Computed values

CH3CHCH2 adsorbed on Al/Ru-terminated RuAl(110)
functional: detailed balance with unit sticking on rev-vdW-DF2
remark: this method missed its lab check on binding energies
log10 of the desorption rate constant in s⁻¹ (200 °C): 3.2
log10 of the desorption rate constant in s⁻¹ (300 °C): 5.6
log10 of the desorption rate constant in s⁻¹ (400 °C): 7.3